{"compound": "CoNiCu2", "space_group": "R3m", "system": "(11-20) surface, 7.4 Å film", "method": "DFT (r2SCAN)", "DOS within ~0.2 eV of E_F [states/eV per atom]": 0.572, "near-E_F spin polarization [%]": -42.59, "highest spin moment of any atom [μ_B]": 2.122}
{"compound": "(110) Ge5Te6 surface", "space_group": "C2/m, no. 12", "system": "film thickness 5.8 Å", "method": "DFT (r2SCAN)", "remark": "doubtful: the cells may differ in a second way, such as a distortion that only some of them made, so their differences needn't come from the stated change", "DOS within ~0.2 eV of E_F [states/eV per atom]": 0.425}